Simulation summary

MoPd2Au (R-3m, rhombohedral); r²SCAN; mean Bader charge (Mo): 0.58 e; mean Bader charge (Pd): -0.23 e; mean Bader charge (Au): -0.11 e
K2CdSbH (P21/m, monoclinic); r2SCAN+rVV10; mean Bader charge (K): 0.76 e; mean Bader charge (Cd): 0.29 e; mean Bader charge (Sb): -1.23 e; mean Bader charge (H): -0.58 e
C10H8N2O4S (P-1, triclinic); r2SCAN+rVV10; mean Bader charge (C): 0.27 e; mean Bader charge (H): 0.19 e; mean Bader charge (O): -0.88 e; mean Bader charge (N): -0.55 e; mean Bader charge (S): 0.41 e
BaCo4InO7 (P1, triclinic); r2SCAN+U; mean Bader charge (Ba): 1.61 e; mean Bader charge (Co): 1.36 e; mean Bader charge (In): 1.98 e; mean Bader charge (O): -1.29 e
NiIr4Ga3 (I4/mmm, tetragonal); r²SCAN; mean Bader charge (Ni): 0.43 e; mean Bader charge (Ir): -0.78 e; mean Bader charge (Ga): 0.90 e
Pd15AuIn4 (P4/mmm, tetragonal); r²SCAN; mean Bader charge (Pd): -0.22 e; mean Bader charge (Au): -0.16 e; mean Bader charge (In): 0.85 e
C2H2O4·2H2O (P21/c, monoclinic); r2SCAN+rVV10; mean Bader charge (C): 1.76 e; mean Bader charge (H): 0.66 e; mean Bader charge (O): -1.24 e
La2AgAlSe5 (Cmc21); r2SCAN+rVV10; mean Bader charge (Ag): 0.35 e; mean Bader charge (La): 1.85 e; mean Bader charge (Al): 2.21 e; mean Bader charge (Se): -1.25 e
Co3Pt5 (P4/mmm); r²SCAN; mean Bader charge (Co): 0.63 e; mean Bader charge (Pt): -0.38 e
AgNi2RuO6 (R3, rhombohedral); r2SCAN+U; mean Bader charge (Ag): 1.15 e; mean Bader charge (Ni): 1.36 e; mean Bader charge (Ru): 2.12 e; mean Bader charge (O): -1.00 e
DyPtAs (P63/mmc, hexagonal); r²SCAN; mean Bader charge (Dy): 1.77 e; mean Bader charge (Pt): -1.14 e; mean Bader charge (As): -0.63 e
Yb3ScO6 (R-3, rhombohedral); r²SCAN; mean Bader charge (Yb): 2.13 e; mean Bader charge (Sc): 2.09 e; mean Bader charge (O): -1.41 e
Cs2CdNiF6 (Fm-3m, cubic); r2SCAN+U; mean Bader charge (Cs): 0.92 e; mean Bader charge (Cd): 1.50 e; mean Bader charge (Ni): 1.50 e; mean Bader charge (F): -0.80 e
RuBr3F (P2/c, monoclinic); r2SCAN+rVV10; mean Bader charge (Ru): 1.23 e; mean Bader charge (Br): -0.20 e; mean Bader charge (F): -0.65 e
Ba2Zn3Ga4Sn (P-4m2); r²SCAN; mean Bader charge (Ba): 1.21 e; mean Bader charge (Zn): -0.23 e; mean Bader charge (Ga): -0.35 e; mean Bader charge (Sn): -0.30 e
Ba3SnP3 (Pnma, orthorhombic); r2SCAN+rVV10; mean Bader charge (Ba): 1.32 e; mean Bader charge (Sn): 0.53 e; mean Bader charge (P): -1.50 e